GaS [Pnnm], +2% [100] uniaxial strain, lateral dimensions fixed by DFT (PBEsol) → computed smallest direct gap 2.148 eV [lab value: unstrained GaS (hexagonal, P63/mmc): smallest direct gap = 3.05 eV]